First-principles data

compound; symmetry; case; method; remark; result
CaGa₄O₇; C2/c, No. 15; Ru substituting for Ga (site 2 of 2), 1 in 16; DFT (LDA); -; total spin moment per cell 1.001 μB
hexagonal lithium peroxide; P6₃/mmc, No. 194; Cu substituting for Li (site 2 of 2), 6.25% Cu; r2SCAN+rVV10; doubtful; total spin moment per cell 2 μB
CaLu₂O₄; Fd3̄m, No. 227; neutral Lu monovacancy, 28-atom cell; HLE17; -; "total spin moment per cell 3 μB; largest local magnetic moment (spin contribution) 0.446 μB"
Al₃NP₂; P6₃mc, No. 186; neutral Al monovacancy (next to 4 P), 48-atom cell; PBE0; doubtful; "total spin moment per cell 0.500 μB; largest local magnetic moment (spin contribution) 0.053 μB"